1. Ba5Rh2O9 (P321): r2SCAN Ba RMS displacement per axis at 0 K 0.038 Å, Rh RMS displacement per axis at 0 K 0.032 Å, O RMS displacement per axis at 0 K 0.061 Å
2. CuIn3Sb2Te2 (P-4m2), temperature: 600 K: r2SCAN+rVV10 a-axis lattice thermal conductivity 3.1 W/mK, lattice thermal conductivity along the b axis 3.1 W/mK, lattice thermal conductivity along [001] 2.5 W/mK
3. Y2O2(CO3) (Cmcm): r2SCAN O a-axis RMS displacement at 298 K 0.101 Å, rms displacement u_rms of O along [010] at T = 298 K 0.093 Å, u_rms of O along c at 298 K 0.075 Å
4. Sr2GeTe2S2 (P2_1/m): r2SCAN+rVV10 maximum phonon frequency 395 cm-1, highest LO phonon frequency at Γ 395 cm-1, first moment of the normalized phonon density of states 146 cm-1, first-moment Debye temperature 280 K, largest gap in the phonon spectrum 84 cm-1, zero-point energy correction 27.2 meV atom⁻¹
5. SrLaMnN4 (P2_1/m): r2SCAN highest infrared-active longitudinal optical mode frequency 918 cm-1
6. Ca2Nb2O7 (C2/m), temperature: 300 K: r2SCAN Λ_median of heat-carrying phonons 31 nm, median heat-carrier speed 3.1 km/s, median heat-carrier lifetime 9.2 ps
7. AgInS2 (R-3m): r2SCAN shortest In–S distance 2.65 Å, shortest Ag–S distance 2.78 Å
8. AgInSeS (I212121): HSE06+SOC intrinsic S at T = 900 K (DOS scattering model) -684 uV/K
9. Na2BeGeCl6 (R3): r2SCAN+rVV10 formation enthalpy -1.62 eV/atom
10. Na2PtC2 (P-3m1): HSE06+SOC undoped electrical conductivity over relaxation time along the a axis at 300 K 1.3e-05 ×10¹⁸ per Ω m s, undoped electrical conductivity over relaxation time along the a axis at 600 K 0.016 ×10¹⁸ per Ω m s, undoped electrical conductivity over relaxation time along the a axis at 900 K 0.22 ×10¹⁸ per Ω m s, intrinsic c-axis conductivity per unit relaxation time (σ_c/τ) at T = 300 K 6.1e-05 ×10¹⁸ per Ω m s, intrinsic c-axis conductivity per unit relaxation time (σ_c/τ) at T = 600 K 0.078 ×10¹⁸ per Ω m s, intrinsic c-axis conductivity per unit relaxation time (σ_c/τ) at T = 900 K 1.1 ×10¹⁸ per Ω m s
11. AuAlTe (C2/m), electrons: HSE06+SOC thermoelectric power at 300 K and a carrier density of 1e+18 cm⁻³ -9 uV/K, thermoelectric power at 300 K and a carrier density of 1e+19 cm⁻³ -9 uV/K, thermoelectric power at 300 K and a carrier density of 1e+20 cm⁻³ -13 uV/K, thermoelectric power at 300 K and a carrier density of 1e+21 cm⁻³ -26 uV/K
12. BiScSe3 (P2_1/m): r2SCAN+SOC (remark: The undoped crystal's own electrons and holes change the coefficient by 10 μV/K or more up to 10¹⁸ per cm³ at 600 K and up to 10¹⁹ at 900 K, and the second set's often at heavier doping and lower temperature too. Those values hang on the gap, and on giving electrons and holes the same relaxation time. r2SCAN usually makes a gap too narrow. HSE06 gives these bands a gap of 0.84 eV) intrinsic carrier concentration at 300 K 1e+14 per cm³, intrinsic carrier concentration at 600 K 1.3e+17 per cm³, intrinsic carrier concentration at 900 K 2.1e+18 per cm³